Simulation summary

Q: What does BKS (force field) give for alpha-quartz silicon dioxide?
A: The relative energy E_rel (reference: P43212 structure) is -56.81 meV/atom.